Calculations on Bi$_2$InNbO$_7$ (space group No. 74) with r2SCAN shifted to the HSE06 gap + spin-orbit coupling yield a refractive index at long wavelengths of 2.50, an electronic permittivity of 6.27, a refractive index at 589 nm of 2.67, a birefringence at long wavelengths of 0.063, a birefringence at 589 nm of 0.096 and an onset of direct absorption at 1 per μm of 3.02 eV.
Calculations on Co$_{10}$AlB$_3$ (space group No. 225) with r2SCAN meta-GGA yield a site moments (Al) of -0.05 μB and a site moments (B) of -0.10 μB.
Calculations on Rb$_2$UPuO$_6$ (space group No. 225) with r2SCAN+U yield a nearest neighbours (U–O) of 2.09 Å, a nearest neighbours (Pu–O) of 2.24 Å and a nearest neighbours (Rb–O) of 3.07 Å.
Calculations on RaCoOsO6 (space group P312) with r2SCAN+U yield a hole mass (in the ab plane) of 8.6 m_e and a hole mass (along c) of 10 m_e.
Calculations on MnPaReO$_6$ (space group No. 163) with r2SCAN+U yield an effective density of valence states at 300 K of 3.5e+20 per cm³, a distance to the next valence band of its spin of 0.00 eV and a distance to the valence top of the other spin of 1.13 eV.
With r2SCAN+U, we obtain for K$_2$InPuBr$_6$ (space group No. 14) a nearest neighbours (Pu–Br) of 2.88 Å, a nearest neighbours (In–Br) of 3.22 Å and a nearest neighbours (K–Br) of 3.31 Å.
With r2SCAN meta-GGA, we obtain for TlIrP2S7 (space group C2) a hole mass (at 4° from a) of 1.8 m_e, a hole mass (along b) of 5.8 m_e and a hole mass (at 4° from the normal to the ab plane) of 6.8 m_e.
With r2SCAN meta-GGA, we obtain for PrFe$_4$Sb$_{12}$ (space group No. 204) a sizes of spin moments without 4f moments (with spin-orbit coupling, Fe) of 1.17 μB.
Calculations on Ba$_4$Mg$_3$Ag$_2$ (space group No. 12) with r2SCAN meta-GGA yield an elastic constant (C44) of 10.5 GPa, an elastic constant (C55) of 8.4 GPa, an elastic constant (C66) of 13.3 GPa, an elastic constant (C15) of 0.4 GPa, an elastic constant (C25) of -2.5 GPa and an elastic constant (C35) of 1.1 GPa.
Calculations on BaAg$_2$ZrF$_8$ (space group No. 10) with HSE06 hybrid DFT yield a calculated least direct gap of 4.42 eV and a calculated band gap with spin-orbit coupling of 4.35 eV.
Calculations on α′-Ca(BH4)2 (space group I-42d) with r2SCAN meta-GGA yield a formation energy of -0.38 eV/atom.
Calculations on Ag$_5$TeSe$_4$ (space group No. 2) with r2SCAN meta-GGA yield an electrons per atom (filled shells, Ag 4d) of 9.8, a band centre from the Fermi level (filled shells, Ag 4d) of -4.17 eV, an electrons per atom (filled shells, Te 5s) of 2.0, a band centre from the Fermi level (filled shells, Te 5s) of -11.47 eV, an electrons per atom (filled shells, Te 5p) of 3.5 and a band centre from the Fermi level (filled shells, Te 5p) of -4.01 eV.